According to SCAN+rVV10, BaSrCdB2O6 (space group Cm) has a mixing energy relative to Ba₂CdB₂O₆ and Sr₂CdB₂O₆ in the C2/m structure of 8.567 meV/atom.